Computed values

Q: What does hybrid DFT (HSE06) give for an added N atom (bonded to 1 N at 1.09 Å; 4.8 Å into the amorphous InGaZnO4 from the interface) at an O vacancy with 2 N in place of 2 O beside it (charge +5; spin moment 1 μB; 4.0 Å into the amorphous InGaZnO4 from the interface) in a stack of a-SiO2/a-InGaZnO4 stack (model 2) (remark: one small model of the interface; includes a wider rearrangement of the stack; an unsure alignment; atoms move off their sites; the defect has rebonded away from its first site)?
A: The ground-state N partial charge from intrinsic atomic orbitals is 0.04 e.